Computed values

DFT-PBEsol predicts that La6SbBi5 (space group C2/m) (remark: without LO-TO splitting) has a top optical phonon of 137 cm-1.

DFT-HSE06 predicts that Sr incorporated on the Ba sublattice (Sr_Ba) (11-fold site) in Ba2PN3 (space group P-1) (1 in 12) has a lattice constant a of 5.897 Å, a lattice constant b of 6.188 Å, a lattice constant c of 6.939 Å, a mean distance from the doped site to its 11 nearest neighbours of 2.976 Å and a change in volume per atom of -1.227 %.

DFT-PBEsol predicts that a (110)-oriented slab of RuV (about 13 Å thick, with Cu for the outermost Ru) has a work function of 4.49 eV.

r2SCAN+D3(BJ) gives a neutral Pd monovacancy (v_Pd) in Au2Pd2V (space group I4/mmm) (25-atom cell) a density of states within about 0.4 eV of the Fermi level of 0.730 states/eV per atom.

BEEF-vdW predicts that Pb substituting for Ta in TaNbW4 (space group P-3m1) (1 in 6) has a density of states within about 0.4 eV of the Fermi level of 0.530 states/eV per atom.

PET-OMat-S (machine-learned potential) gives In3Te (space group Pnma) an energy of formation of -0.15 eV/atom.

optB88-vdW predicts that an orthorhombic FeS2(1 0 0) slab (6.6 Å film) has a work function of 4.78 eV.

PET-MAD-S 1.6 (machine-learned potential) gives a neutral Ge monovacancy (V_Ge) in ordered Sn0.5Ge0.25Si0.25 (space group P63mc) (32-atom cell, from the pure elements) a defect formation energy of 0.44 eV.

DFT-r2SCAN gives AlIr2TiY (space group I-4m2) a density of states within about 0.2 eV of the Fermi level of 0.693 states/eV per atom.

DFT-r2SCAN gives ordered In0.25Al0.25Ga0.5As0.5Sb0.5 (space group Cm) a longitudinal speed of sound in a polycrystal of 4.493 km/s, a transverse speed of sound in a polycrystal of 2.571 km/s and an elastic Debye temperature of 282.7 K.

DFT-HSE06 gives a PdSc3O(1 0 0) slab (space group I4/mcm) (12.1 Å film) (remark: doubtful: it includes the strain energy of another functional's geometry) a surface energy of 1.43 J/m2.

BEEF-vdW predicts that a neutral Ni monovacancy (V_Ni) (3-fold site) in Ni2Ti2HfSi3 (space group Pm) (32-atom cell) has a density of states within about 0.4 eV of the Fermi level of 0.817 states/eV per atom.

LAK predicts that Re incorporated on the Ir sublattice (Re_Ir) in rutile IrO2 (1 in 8) (remark: doubtful) has a net spin moment of the cell of 0.531 μB.

HISS gives Mg incorporated on the Si sublattice (Mg_Si) in Co3Si (space group P63/mmc) (1 in 6) a spin polarisation near the Fermi level of 19.93 %, a net spin moment of the cell of 30.53 μB and a largest spin moment on one atom of 1.840 μB.

rev-vdW-DF2 predicts that ordered CaAgTeI0.25Cl0.75 (space group Cm) has a volume of 28.5 Å³/atom.

rVV10 predicts that a sheet of ZrSnSe4 (space group P21/m) (2 layers) has an ionization energy of 6.01 eV.

r2SCAN+D3(BJ) predicts that a neutral vanadium monovacancy (v_V) in cubic VCsF3 (40-atom cell) has a net spin moment of the cell of 1.052 μB and a largest spin moment on one atom of 2.456 μB.

r2SCAN+rVV10 predicts that Ni2Sc2Si (space group Immm) has an energy of formation of -0.73 eV/atom.

GAM gives a Ni2RuW(1 0 0) slab (space group I-4m2) (5.5 Å film) a density of states within about 0.2 eV of the Fermi level of 1.253 states/eV per atom.

DFT-HSE06 predicts that Ga substituting for Ta in Ta2Co (space group I4/mcm) (1 in 16) has a density of states within about 0.4 eV of the Fermi level of 0.615 states/eV per atom.

HISS predicts that a PtCaP(1 1 0) slab (space group Pmc21) (7.7 Å film) has an ionization energy of 3.60 eV.

HISS predicts that a (11-20) film of TiSe (about 8 Å thick, with S for the outermost Se) has a work function of 3.22 eV.

DFT-r2SCAN predicts that a ZnRu2La6(0 1 0) slab (space group C2/m) (5.2 Å film) has a mean distance to the nearest neighbour of 2.683 Å, a distance between the film's outermost nuclei of 3.591 Å and a shortest distance between two atoms of 2.576 Å.

optB88-vdW predicts that a neutral Ge monovacancy (V_Ge) in CoWGe2Si2 (space group P4/mmm) (24-atom cell) has a density of states within about 0.4 eV of the Fermi level of 0.320 states/eV per atom.

DFT-PBEsol gives an ordered Mg0.6Zn0.4(1 0 0) slab (space group Immm) (6.6 Å film) (remark: doubtful) a density of states within about 0.2 eV of the Fermi level of 0.449 states/eV per atom.

DFT-r2SCAN predicts that substitutional Ga (Ga_Al) in hcp Al (1 in 48) has a substitution energy of 0.23 eV.

DFT-r2SCAN predicts that a neutral P vacancy in Pd8Zn2P (space group P4/mmm) (44-atom cell, from the pure elements) has a defect formation energy of 3.53 eV.

MACE-MPA-0 (machine-learned potential) predicts that Zr6PtPd (space group I4/mmm) has a shear modulus (Hill average) of 43.22 GPa, a Young's modulus (Hill average) of 116.6 GPa, an elastic constant C11 of 182.6 GPa, an elastic constant C12 of 102.0 GPa, an elastic constant C13 of 114.2 GPa and an elastic constant C33 of 139.4 GPa.

DFT-PBEsol gives Se incorporated on the S sublattice (Se_S) (next to 1 Ge) in Ag2GeS3 (space group Cmc21) (1 in 24) a substitution energy of 0.22 eV.

r2SCAN+rVV10 predicts that In incorporated on the Ge sublattice (In_Ge) (site 1 of 2) in Fe3Mn3Ge2 (space group P-6m2) (1 in 6) has a density of states within about 0.4 eV of the Fermi level of 0.677 states/eV per atom, a spin polarisation near the Fermi level of -36.58 %, a net spin moment of the cell of 54.79 μB and a largest spin moment on one atom of 3.536 μB.

DFT-HSE06 predicts that Ti5Te4 (space group I4/m) (remark: doubtful: it includes the strain energy of another functional's geometry) has an energy of formation of -0.77 eV/atom.

SevenNet-l3i5 (machine-learned potential) gives PdSr2Ge2 (space group C2/m) a lowest optical phonon at the zone centre (negative if imaginary) of 37.01 cm⁻¹.